Computed values

| crystal | space group | functional | result |
|---|---|---|---|
| Ba2MgGa3Al4 | P-4m2 | r2SCAN meta-GGA | Ba-site Vzz 4.74 ×10²¹ V/m²; EFG asymmetry (Ba) 0.87; size of the Ba NMR quadrupolar coupling CQ 27.0 MHz; Ba NQR frequency ν_NQR (highest line) 15.1 MHz; Mg-site Vzz -1.78 ×10²¹ V/m²; EFG asymmetry (Mg) 0.00 |
| monoclinic NbPrO₄ | - | r2SCAN meta-GGA | Nb-site Vzz -10.1 ×10²¹ V/m²; EFG asymmetry (Nb) 0.40; size of the Nb NMR quadrupolar coupling CQ 78.2 MHz; Nb NQR frequency ν_NQR (highest line) 12.9 MHz |